1. baddeleyite-type hafnia, barium atom occupying a hafnium lattice site next to the oxygen vacancy, charge +1, spin 1/2, on the O site with 3 Hf at a mean 2.08 Å, about C1 symmetry, nucleus: Hf with 7 O at 2.02 to 2.32 Å, 4.81 Å from the atom with the most spin: PBEsol on HSE06 geometries (remark: this charge is never the stable one) Voronoi atomic spin population ρ 0.000 electrons
2. 4H-SiC [P63mc], Cl on C's site next to P on Si's site, 4H polytype, charge -1, spin 1/2, on the hexagonal site of C and the quasi-cubic site of Si, about C1 symmetry, nucleus: Si with 4 C at 1.88 to 1.89 Å, 2.68 Å from the atom with the most spin: DD-PBE0 on HSE06 geometries Voronoi atomic spin population ρ 0.058 electrons